Simulation summary

| Formula | Symmetry | Method | Result | expt. |
|---|---|---|---|---|
| Be2Hg2MgSe3Te2 | Cm | M06-2X | onset of strong absorption (10 per μm) 4.413 eV; reflectance at 589 nm 16.80 %; refractive index at 589 nm 2.389; extinction coefficient at 589 nm 0.000; refractive index at 193 nm 2.655; extinction coefficient at 193 nm 1.152 | - |
| AlGaGeMgN4 | Ima2 | LC-ωPBE | onset of strong absorption (10 per μm) 9.279 eV; reflectance at 589 nm 8.275 %; refractive index at 589 nm 1.808; extinction coefficient at 589 nm 0.000; refractive index at 193 nm 1.949; extinction coefficient at 193 nm 0.000 | - |
| O8ScTa2Y | P2 | HSE06 | onset of strong absorption (10 per μm) 6.168 eV; reflectance at 589 nm 11.59 %; refractive index at 589 nm 2.032; extinction coefficient at 589 nm 0.000; refractive index at 193 nm 3.015; extinction coefficient at 193 nm 0.503 | - |
| TeZn | C222 | HSE12 | onset of strong absorption (10 per μm) 2.958 eV; reflectance at 589 nm 30.61 %; refractive index at 589 nm 3.474; extinction coefficient at 589 nm 0.105; refractive index at 193 nm 1.507; extinction coefficient at 193 nm 2.465 | TeZn (cubic, F-43m): refractive index 2.99 (at 633 nm) |
| Br2CaH4O2 | C2/m | PBEsol | onset of strong absorption (10 per μm) 5.436 eV; reflectance at 589 nm 6.704 %; refractive index at 589 nm 1.699; extinction coefficient at 589 nm 0.000; refractive index at 193 nm 2.298; extinction coefficient at 193 nm 0.495 | - |
| As3Fe2Ge8P5 | P1 | r2SCAN+rVV10 | onset of strong absorption (10 per μm) 1.772 eV; reflectance at 589 nm 48.00 %; refractive index at 589 nm 5.289; refractive index at 193 nm 1.397; extinction coefficient at 193 nm 3.014 | - |
| CuLaOS | R3m | r2SCAN | onset of strong absorption (10 per μm) 3.014 eV; reflectance at 589 nm 18.67 %; refractive index at 589 nm 2.522; extinction coefficient at 589 nm 0.000; refractive index at 193 nm 1.833; extinction coefficient at 193 nm 0.875 | - |
| AlGaO3 | P61 | r2SCAN | onset of strong absorption (10 per μm) 5.327 eV; reflectance at 589 nm 6.607 %; refractive index at 589 nm 1.692; extinction coefficient at 589 nm 0.000; refractive index at 193 nm 1.890; extinction coefficient at 193 nm 0.366 | - |
| AsCsF4 | C2 | r2SCAN | onset of strong absorption (10 per μm) 5.564 eV; reflectance at 589 nm 4.490 %; refractive index at 589 nm 1.538; extinction coefficient at 589 nm 0.000; refractive index at 193 nm 1.638; extinction coefficient at 193 nm 0.077 | - |
| Pb4S3Se2Sn4Te3 | Pm | PBEsol | onset of strong absorption (10 per μm) 0.951 eV; reflectance at 589 nm 61.28 %; refractive index at 589 nm 4.769; extinction coefficient at 589 nm 3.999; refractive index at 193 nm 1.068; extinction coefficient at 193 nm 1.966 | - |
| AsCa2CdSb | Cmc21 | r2SCAN | onset of strong absorption (10 per μm) 1.936 eV; reflectance at 589 nm 36.11 %; refractive index at 589 nm 3.930; extinction coefficient at 589 nm 0.549; refractive index at 193 nm 1.123; extinction coefficient at 193 nm 1.847 | - |
| Ag3C4CuN4O4 | P-1 | HSE06+D3(BJ) | onset of strong absorption (10 per μm) 3.947 eV; reflectance at 589 nm 13.33 %; refractive index at 589 nm 2.150; extinction coefficient at 589 nm 0.000; refractive index at 193 nm 1.920; extinction coefficient at 193 nm 1.646 | - |